1. Ti4C2SbP (P-6m2), Sn atom occupying a Sb lattice site (Sn_Sb), 1-in-4 replacement: r²SCAN+SOC substitution energy -0.22 eV
2. N5S5Cl (C2/c), P substituting for N (site 1 of 3), 1 in 20: SevenNet-l3i5+D3(BJ) (machine-learned potential) substitution energy -0.21 eV
3. r-BN, C atom occupying a N lattice site (C_N), 1-in-32 replacement: DFT-HSE06 (remark: doubtful: it includes the strain energy of another functional's geometry) substitution energy 4.37 eV
4. rhombohedral perovskite LaAlO3, Ag atom occupying an Al lattice site (Ag_Al), 1-in-8 replacement: DFT-HSE06 (remark: doubtful: it includes the strain energy of another functional's geometry) substitution energy 10.65 eV